Within r2SCAN+rVV10, monoclinic Hf$_{2}$Ti$_{2}$C$_{3}$ (hafnium titanium carbide) (No. 12) is found to have a formation energy of -1.0 eV per atom. orthorhombic HfTiN (hafnium titanium nitride) (No. 65) was studied in r²SCAN, where its shear modulus equals 114 GPa and its Young's modulus equals 289 GPa. orthorhombic Y$_{3}$Cu$_{4}$Si$_{4}$ (yttrium copper silicide) (No. 71) (wavelength: 1550, thickness: 10) was studied in r2SCAN, for the best-conducting or the mean polarisation (remark: above a zero of ε1 at 1.06 eV that is too damped to count), where its energy of the lowest plasmon for the best-conducting or the mean polarisation equals 15.77 eV. Within HSE, stannite CuZn$_{2}$GaSe$_{4}$ (No. 121) (temperature: 300, grain: 1) is found to have a lattice thermal conductivity along c at 300 K by the Boltzmann equation in HSE06 of 9.26 W/(m K). Within r²SCAN, a (010)-oriented double perovskite strontium zinc tungstate surface (No. 14) is found to have a surface energy of 1.0 J/m². tetragonal intermetallic FeRu$_{8}$ (No. 139) was studied in r2SCAN+DMFT at 600 K with a fixed double counting, where its resistivity's change with a tenth of the assumed scattering rate equals 54 %. Ruddlesden-Popper Sr$_{3}$Fe$_{2}$O$_{6}$ (No. 139) was studied in r²SCAN, where its net magnetic moment equals 0.0 μB per atom. Within r²SCAN, the (112) surface of tetragonal BiScO$_{4}$ (bismuth scandium oxide) (No. 109) (remark: may be polar) is found to have a surface energy of 1.3 J/m². rhombohedral SrCa$_{2}$(PO$_{4}$)$_{2}$ (No. 166) was studied in DD-RSH-CAM with spin-orbit coupling, where its calculated band gap equals 9.5 eV. Within phonons alone in r2SCAN, at 300 K, γ′-Cu$_{3}$Al is found to have a mean free path of electrons at 300 K in r2SCAN, with any correction for spin-orbit coupling of 19.3 nm and a phonon-limited resistivity at 300 K of 4.41 μΩ cm. L10 NiCu was studied in r²SCAN, where its net magnetic moment equals 0.2 μB per atom. Within r2SCAN+rVV10, hexagonal Mn$_{2}$V$_{3}$O$_{8}$ (manganese vanadium oxide) (No. 186) is found to have a density of 4.77 g/cm³, an energy above competing phases of 27 meV/atom and a cohesive energy of 5.91 eV/atom. Within r2SCAN+U, orthorhombic Sr$_{2}$Cu$_{3}$O$_{5}$ (strontium copper oxide) (No. 71) is found to have a net magnetic moment of 0.0 μB per atom. a (010)-oriented orthorhombic intermetallic MgIrIn$_{2}$ surface (No. 63) was studied in r²SCAN, where its surface energy equals 0.8 J/m². orthorhombic CdAlSbS (No. 31) was studied in DD-RSH-CAM with spin-orbit coupling, where its calculated band gap equals 1.6 eV. cubic AcAs (actinium arsenide) (No. 225) was studied in r²SCAN, where its calculated least direct gap equals 0.55 eV. Within HSE, tetragonal AgMg$_{2}$GaS$_{4}$ (silver magnesium gallium sulfide) (No. 121) is found to have a calculated band gap of 3.3 eV. Within r2SCANh, Ga3AlO6 (R-3) is found to have a formation energy of -2.4 eV per atom. monoclinic intermetallic Mg$_{6}$InGa$_{3}$ (No. 11) was studied in G0W0@r2SCAN, where its lifetime of electrons at 2 eV by G0W0 equals 9.5 fs, its inelastic mean free path of electrons at 2 eV by G0W0 equals 8.6 nm, its inelastic mean free path of electrons at 5 eV by G0W0 equals 1.89 nm, its lifetime of holes at 2 eV by G0W0 equals 7.4 fs and its inelastic mean free path of holes at 2 eV by G0W0 equals 6.6 nm. As measured, LiTaO3 (R3c) has a smallest direct gap of 4.9 eV (298 K), a band gap of 4.7 eV and a density of 7450 kg/m³, or 7.45 g/cm³ (single crystal, trigonal 3m). ferroelectric lithium tantalate was studied in HSE, where its calculated least direct gap equals 5.44 eV, its calculated band gap with spin-orbit coupling equals 5.30 eV, its density equals 7.46 g/cm³ and its energy above competing phases equals -38 meV/atom. Within Boltzmann equation in r2SCAN, rhombohedral KDyS$_{2}$ (potassium dysprosium sulfide) (No. 166) is found to have a share of the lattice thermal conductivity that is tunnelling between modes at 300 K by the Boltzmann equation in r2SCAN of 1.67 %, a ratio of the best direction's lattice thermal conductivity to the worst's at 300 K by the Boltzmann equation in r2SCAN of 2.19, a lattice thermal conductivity in r2SCAN at 300 K in the worst direction of 2.58 W/(m K), a mean width of the phonons, as a share of their frequency, at 300 K by the Boltzmann equation in r2SCAN of 1.70 % and a mean lattice thermal conductivity at 300 K by the Boltzmann equation in r2SCAN of 4.63 W/(m K). Within r²SCAN, Mg3Ni2Ga (Fd-3m) is found to have a net magnetic moment of 0.0 μB per atom. Within phonons alone in r2SCAN, at 300 K, hexagonal intermetallic Zr$_{6}$ZnBi$_{2}$ (No. 189) is found to have a mean free path of electrons at 300 K in r2SCAN of 6.8 nm. Within r2SCAN+rVV10, monoclinic CsNa$_{2}$AsO$_{4}$ (No. 11) is found to have a density of 3.94 g/cm³, an energy above competing phases of 77 meV/atom and a cohesive energy of 4.03 eV/atom. Within r²SCAN, Ge3Te4 (P1) is found to have a shear modulus of 11 GPa and a Young's modulus of 29 GPa. orthorhombic Na$_{3}$BeAlSi$_{2}$O$_{8}$ (No. 18) was studied in DD-r2SCANH, where its calculated band gap equals 8.8 eV. Within r²SCAN, triclinic Li$_{4}$BiFeTe$_{2}$O$_{12}$ (No. 1) is found to have a formation energy of -1.5 eV per atom. hafnon (hafnium silicate) was studied in a photodiode's simulation (drift-diffusion, with HSE06's gap and AMSET on r2SCAN's bands) (remark: for evenly absorbed light, since the calculation absorbs none), where its photodiode bandwidth equals 1.11 GHz and its saturation current density equals 407.9 A/cm². Within r²SCAN, rhombohedral SrCaCd$_{2}$O$_{4}$ (strontium calcium cadmium oxide) (No. 166) is found to have a net magnetic moment of 0.0 μB per atom. orthorhombic intermetallic ZrPd (No. 63) (compare: elements) was studied in LDA, where its calculated band gap in LDA equals 0.00 eV. a (01$\bar{1}$8)-oriented rhombohedral CdZnSeS surface (No. 160) was studied in r²SCAN, where its surface energy equals 0.5 J/m². Within r²SCAN, tetragonal intermetallic Ti$_{5}$Ru (No. 123) is found to have a formation energy of -0.2 eV per atom.